Computed values

Q: What does r2SCAN+rVV10 give for the etch step CH3Cl(g) → CH3 (on 3 Nb) + Cl (on 3 Nb) (CH3Cl breaking its C-Cl bond) on clean Nb(110) slab (lateral cell area of 1.23 nm²) (remark: a structure isn't fully relaxed)?
A: The Bader charge of the reacting Nb at the TS is 0.09 e, the Bader charge of the reacting C at the TS is -0.04 e and the Bader charge of the reacting Cl at the TS is -0.60 e.